At the r²SCAN level, an As vacancy near the interface of pseudomorphic Al0.25Ga0.75As on GaAs(001) (7.8 Å into the Al0.25Ga0.75As from interface 2, at a site bonded to 1 Al + 3 Ga) (remark: one site in one model; the same calculation in HSE06 missed its lab check) shows an energy of the +1/-1 transition level relative to the valence-band edge of GaAs of 0.40 eV.